- C at the coherent twin boundary of a Σ3 (111)[1-10] symmetric tilt bicrystal of fcc Cu, interstitial solute, areal density 3.01 nm⁻²: r²SCAN (remark: the solute's site lies off the boundary plane) shortest C-Cu distance 1.90 Å, Bader charge of the C solute -1.01 e, expansion normal to the boundary, relative to the clean one 0.19 Å